DFT results

We ran WC on TlGeSbCl₆ (space group P312, No. 149) and found that its mean electron mass is 0.51 electron masses.
We ran DFT-r2SCAN on Ca₄SnN₄ (space group P1̄, No. 2) and found that its mean electron mass is 0.30 electron masses.
We ran DFT-HSE06 on CoPtBr₆ (space group R3̄, No. 148) and found that its mean electron mass is 0.86 electron masses.
When SrZrAs₂O₈ (space group C2/m, No. 12) is calculated with TM (remark: doubtful), the mean electron mass is 0.97 electron masses.
When Cd₂HgS₂Te (space group I4̄m2, No. 119) is calculated with r2SCAN+rVV10, the mean electron mass is 0.07 electron masses.
When Ba2SrO3 (space group Cmcm) is calculated with DFT-PBEsol (remark: doubtful), the mean electron mass is 0.61 electron masses.
When ScIn2AlN4 (space group Cmmm) is calculated with TASK, the mean electron mass is 0.19 electron masses.
When Li₂PbF₆ (space group P3̄1m, No. 162) is calculated with r2SCAN+rVV10, the mean electron mass is 0.86 electron masses.